| Compound | Space group | Case | Theory | Result |
|---|---|---|---|---|
| monoclinic Mg$_6$Te$_5$Se | C2/m | [010] axis strained uniaxially by -3.6% | HSE06 hybrid DFT | lattice parameter a 7.225 Å; unit-cell edge length b 11.97 Å; lattice parameter c 7.218 Å; mass density 4.865 g/cc; mean nearest-neighbour (NN) spacing 2.828 Å; minimum first-shell distance around Mg 2.768 Å |
| tetragonal K$_3$SiCl$_7$ | P4/mbm | - | DFT (PBEsol) | electron effective mass 0.99 m_e |
| rhombohedral Hg$_7$Se$_5$Te$_2$ | R3m | +0.75% isotropic strain within the (0001) plane | Stillinger-Weber (force field) | V/N 30 Å^3/atom |
| Ni3Au4 | I4/mmm | +2.4% uniaxial strain along [100] | DFT (PBEsol) | V/N 14 Å^3/atom |